First-principles data

RbLi2Sb [R-3m] by PBEsol+D3(BJ) → hole mass (harmonic mean over directions) 0.292 m_e
K2LuTlI6 [R3] by r²SCAN+D3(BJ)-ATM → hole mass (harmonic mean over directions) 1.377 m_e
TlCdInCl6 [P312] by DFT-PBEsol → hole mass (harmonic mean over directions) 0.799 m_e, shear modulus (Hill average) 7.09 GPa, Young's modulus (Hill average) 18.99 GPa, elastic constant C11 39.62 GPa, elastic constant C12 22.37 GPa
HgBeS2 [Cm] by r²SCAN+rVV10 → hole mass (harmonic mean over directions) 0.433 m_e
Ba5PbSr2Ta4O18 [P-6] by DFT (r2SCAN) → hole mass (harmonic mean over directions) 5.680 m_e, highest zone-centre vibration of the computed cell 817.7 cm⁻¹
Zr4S5Se3 [Pm] by vdW-DF-C09 → hole mass (harmonic mean over directions) 0.692 m_e
RbNa4AuP2 [R-3m] by DFT-PBEsol → hole mass (harmonic mean over directions) 0.525 m_e, shear modulus (Hill average) 10.85 GPa, Young's modulus (Hill average) 27.81 GPa, elastic constant C11 52.36 GPa, elastic constant C12 23.11 GPa
Cd2Mg4S5Se [R3m] by DFT (LDA) → hole mass (harmonic mean over directions) 0.530 m_e